Computed values

a dielectric-dependent hybrid+SOC gives YScO3/PbZr0.5Ti0.5O3 on YScO3(001) a hole barrier from the first layer into the second of -0.900 eV, a calculated first layer's gap of 6.718 eV and a calculated second layer's gap of 3.071 eV.

a dielectric-dependent hybrid+SOC gives the junction between K0.5Ag0.5TaO3 and KTa0.5Nb0.5O3 (substrate: SrTiO3(001)) a hole barrier from the first layer into the second of 0.356 eV, a calculated first layer's gap of 3.496 eV and a calculated second layer's gap of 3.378 eV.